According to r2SCAN+U, CaMnF6 (space group C2/m) has a quadrupole coupling size (Mn) of 0.344 MHz and a highest NQR line (Mn) of 0.092 MHz.
At the HSE06 hybrid DFT level, Ag₂Mg₂AsO₆ (space group C2/m, monoclinic) shows a theoretical band gap of 0.00 eV.